Computed values

## gas-phase reaction Hf(NHMe)(OMe)3 → HfH(OMe)3 + HN=CH2
r2SCAN-D4//PBE0-D3(BJ) results
remark: not checked against measurements; the saddle lies below the separated products
ΔH‡ (298 K), one step: 173.3 kJ mol⁻¹

## gas-phase reaction Si(CH3)2(N(CH3)2)2 + Si(OH)(NH2)3 → Si(CH3)2(N(CH3)2)(OSi(NH2)3) + HN(CH3)2, second reactant: a molecular model of a silanol on nitride; surface modeled: silicon nitride
PW6B95-D3(BJ)//ωB97X-D3(BJ) results
remark: not checked against measurements; part of the path wasn't followed, so the barrier may be higher
enthalpy of activation at 298 K (singlet pathway, from separated reactants): 53.1 kJ mol⁻¹

## the gas-phase reaction BiH2(NHMe) → BiH + MeNH2
PBE0-D3(BJ) results
remark: not checked against measurements; the products need a change of spin
ΔH‡ (298 K), one step: 139.3 kJ mol⁻¹
ΔS‡ (298 K, 1 bar), one step: 0 J/(mol K)

## gas-phase reaction ZnCl(StBu) → ZnCl(SH) + Me2C=CH2
PBE0-D3(BJ) results
remark: not checked against measurements
ΔH‡ (298 K), one step: 206.8 kJ mol⁻¹
ΔS‡ (298 K, 1 bar), one step: 26 J/(mol K)